DFT results

formula  space group  case  method  mean electron effective mass [m_e]
MgCaNH  I41md  -  GGA-PBE  0.74
HfSiO4  Ima2  uniaxial strain ∥ [100]: +0.5%  GGA-PBE  0.79
ordered W0.5Mo0.5Te2  -  two-dimensional (2D) nanosheet  GGA-PBE  0.43
CuAu-ordered Al0.5In0.5As  P-4m2  (001) plane strained biaxially by +2.4%  GGA-PBEsol  0.05